DFT results

compound, symmetry, system, theory, result
cubic ordered ZnTe0.75Se0.25, P-43m, interstitial Fe atom (Fe_i), "the study of a defect (r2SCAN+rVV10, against HSE06's band edges)", "defect's formation energy in mid-gap, under the growth that favours it 2.14 eV; interstitial's formation energy in mid-gap, from its element 2.14 eV"
tetragonal zinc platinocyanide, P4_2/mcm, -, r2SCAN+rVV10, energy of formation 0.1 eV per atom
La3Ir3O11, Pn-3, -, r2SCAN, density 9.05 g/cm³; energy above competing phases -15 meV/atom; cohesive energy 5.99 eV/atom; states at Fermi level 0.12 per eV per atom
rhombohedral ZnRu5Si4, R-3m, -, r2SCAN, calculated band gap 0.0 eV